First-principles data

tetragonal ScGa2AlN4 [P-4m2], V_Ga^{0}, periodic cell with 32 atoms by HLE17 (remark: doubtful: the cell, or its vacuum, may be too small for this result) => net spin magnetization integrated over the cell 0.998 μ_B, maximum spin magnetic moment on a single atom 0.390 μ_B
tetragonal Co2Pt2Ni3 [I4/mmm], (101) facet, d_slab = 7.8 Å by r²SCAN => magnetization M 0.99 μ_B/atom
VOF [P41212], (001) surface, 6.1 Å film by r2SCAN+D3(BJ)-ATM => maximum spin magnetic moment on a single atom 1.747 μ_B
hexagonal CeAgGe [P63mc] by r2SCAN-L => magnetization M 0.34 μ_B/atom
W2N3 [P63/mmc], sheet, 1 layer by LDA => work function 7.37 eV
hexagonal HfIrIn [P-62m] by GGA-PBEsol => wavenumber of the lowest-lying optical phonon at the Brillouin zone centre (negative if imaginary) 80.85 1/cm
monoclinic La8AgCu2 [C2/m], (110) facet, d_slab = 14.9 Å by HSE (remark: doubtful: it includes the strain energy of another functional's geometry) => specific surface energy 0.89 J/m²
tetragonal Sc2PdAu [P4/mmm], (110) facet, d_slab = 7.0 Å by HSE => computed band gap 0.00 eV
hexagonal Ta2NbN3 [P63/mmc], V_Nb^{0}, pure-element reservoirs, 48-atom supercell by TM (remark: doubtful: it includes the strain energy of another functional's geometry) => defect formation energy 3.23 eV
D022 VPd3 [I4/mmm], Fe_V, 1 of 8 replaced by GGA-PBEsol => DOS within ~0.4 eV of EF 0.899 states/eV per atom, spin polarisation in the vicinity of the Fermi level -4.00 %, maximum spin magnetic moment on a single atom 3.248 μ_B
rhombohedral BaGe7P12 [R-3], Al_Ge (6-fold site), 1 of 14 replaced by GGA-PBEsol (remark: doubtful) => substitution energy E_sub -0.56 eV
tetragonal LaRhGeO [P4/nmm], (100) facet, d_slab = 10.3 Å by GGA-PBEsol => work function 3.65 eV